Crystal; Symmetry; Case; Method; Remark; Result; measured
Sn2GeSiO8; Imm2; -; PBE0; -; theoretical VBM–CBM gap 4.30 eV; -
Ca1 Cl4 Zn1; I4_1/a, no. 88; -; SOGGA; doubtful; hole effective mass m_h* harmonically averaged over directions 1.489 m0; -
Ta2HfNbC2; P-1; -; vdW-DF2; doubtful: this method may have relaxed the cell to another structure than the given one; N(E) within ~0.4 eV of E_F 0.566 states/eV per atom; -
Ge3 S2 Se1; Immm, no. 71; -; N12-SX; -; theoretical minimum direct band gap 0.211 eV; -
ordered Sc0.75Al0.25N; I4/mmm, no. 139; -; DFT-HSE06; -; theoretical VBM–CBM gap 1.41 eV; -
Al3 B1 N2 P2; P3m1, no. 156; -; DFT-r2SCAN; -; "a-axis length 3.299 Å; cell length c 11.14 Å; mass density 2.874 g/cm^3; average nearest-neighbor distance 1.898 Å"; -
Al3 B1 Ga1 Sb5; R3m, no. 160; -; SevenNet-l3i5 (machine-learned potential); -; enthalpy of formation 0.03 eV per atom; -
Co2NiAl; P4/mmm; at 12 GPa; DFT-HSE06; -; magnetic moment 0.78 Bohr magnetons per atom; -
CoPSe; P213; -; DFT-r2SCAN; -; ε_s 23.3; -
Br4 In1 Rb2 Tl1; P2/m, no. 10; -; GW (G0W0@r2SCAN); -; theoretical minimum direct band gap 4.632 eV; -
Ba2SrLu4O9; R3; -; r2SCAN+D3(BJ); -; "hole effective mass m_h* harmonically averaged over directions 1.183 m0; maximum zone-centre phonon frequency ω_max of the modelled cell 697.8 1/cm; ΔE_mix vs. R3 Ba3Lu4O9 and R3 Sr3Lu4O9 -11.57 meV per atom"; -
Ge1 S2 Y3; P-3m1, no. 164; -; DFT-r2SCAN; -; "phonon resistivity ρ_ph perpendicular to c at T = 300 K 36.42 uOhm cm; phonon-limited electrical resistivity ρ_c at 300 K 36.02 uOhm cm; EPC constant λ 0.386; electron mean free path at 300 K 6.419 nm"; -
Ir3 Zn1; Pmmm, no. 47; -; DFT-HSE06; -; "N(E) within ~0.2 eV of E_F 0.579 states/eV per atom; Fermi velocity averaged over the Fermi surface 4.822 10⁵ m/s; isotropic shear modulus μ (Hill approximation) 133.9 GPa; polycrystalline Young's modulus (Hill) 349.4 GPa; Poisson's ratio from the Hill-averaged bulk and shear moduli 0.305; longitudinal wave speed c_L in a polycrystal 4.990 km s⁻¹"; -
As3 Nb3 P1 Sb2 Ta3; C2, no. 5; -; DFT-r2SCAN; without LO-TO splitting; highest phonon wavenumber at q = 0 (without LO–TO splitting) 347 1/cm; -
Ni1 Pd2 Sc3; P4/mmm, no. 123; -3% uniaxial strain along [110], other dimensions held; DFT-r2SCAN; -; "N(E) within ~0.2 eV of E_F 0.569 states/eV per atom; σ_uniaxial (tensile > 0) -5.644 GPa"; -
Cu1 In1 S1 Se1; Cc, no. 9; -; DFT-r2SCAN; -; maximum zone-centre phonon frequency ω_max of the modelled cell 303.1 1/cm; -
Al3 Si1 Ta2; Fmmm, no. 69; -; PET-MAD-S 1.6 (machine-learned potential); -; enthalpy of formation -0.01 eV per atom; -
Al3 Lu1 Pt2; P6/mmm, no. 191; -; r2SCAN+SOC; -; N(E) within ~0.2 eV of E_F 0.385 states/eV per atom; -
As1 Au1 Ba2; R-3m, no. 166; -; DFT-r2SCAN; -; theoretical minimum direct band gap 0.810 eV; -
La1 Si2 Y1; Amm2, no. 38; -; HSE12; -; "N(E) within ~0.2 eV of E_F 0.504 states/eV per atom; Fermi velocity averaged over the Fermi surface 4.055 10⁵ m/s"; -
zinc telluride (ZnTe); F-43m, no. 216; -; DFT-PBEsol; -; "mean κ_lat (T = 300 K) 22.08 W/(m·K); mean κ_lat of the monoisotopic crystal at T = 300 K 23.30 W/(m·K)"; thermal conductivity = 18 W/(m K) (cubic, 300 K)
As3 Ga5 In1 P3; P3m1, no. 156; -; DFT-PBEsol; -; enthalpy of formation -0.30 eV per atom; -
Mg2Sc2MoWO8; C2/m; +1.5% uniaxial strain along [010], other dimensions held; DFT-r2SCAN; not the ground state; wavenumber of the lowest-lying optical phonon at the Brillouin zone centre (negative if imaginary) -262.3 1/cm; -
BaSiP2O8; C2/m; at 6 GPa; evGW@r2SCAN; -; theoretical minimum direct band gap 9.171 eV; -
Al1 Pt4 Ti1; Cmmm, no. 65; on the lattice of TiCu4Al; optB86b-vdW; -; N(E) within ~0.2 eV of E_F 0.585 states/eV per atom; -
SrCaAu2Ga2; P-3m1; -; DFT-r2SCAN; -; enthalpy of formation -0.73 eV per atom; -
ScPtNi2; P4/mmm; at 10 GPa; DFT-r2SCAN; without LO-TO splitting; highest phonon wavenumber at q = 0 (without LO–TO splitting) 300 1/cm; -
Al1 Au1 N2 Zr4; P-6m2, no. 187; -; DFT-HSE06; -; enthalpy of formation -1.18 eV per atom; -
Mg2SiGeP3Bi; P1; -; DFT-r2SCAN; -; average electron effective mass 0.30 m0; -
O8 P2 Sn1 Sr1; P-3, no. 147; -; HISS+SOC; without LO-TO splitting; highest phonon wavenumber at q = 0 (without LO–TO splitting) 1253 1/cm; -
In1 O1 Y3; Pm-3m, no. 221; -; WC; without LO-TO splitting; highest phonon wavenumber at q = 0 (without LO–TO splitting) 405 1/cm; -
Cd1 O3 Pb1; R-3, no. 148; on the lattice of CdSnO3; AK13; doubtful; "average ε_∞ 5.028; zero-frequency electronic refractive index (directional average) 2.242"; -